Computed values

Formula; Symmetry; Functional; Remark; Formation energy from the elements [eV atom⁻¹]
orthorhombic Y3Pd3CdPb2; Amm2; vdW-DF-C09; doubtful: it includes the strain energy of another functional's geometry; -0.8
WTiO4; I41md; DFT (LDA); doubtful: it includes the strain energy of another functional's geometry; -2.9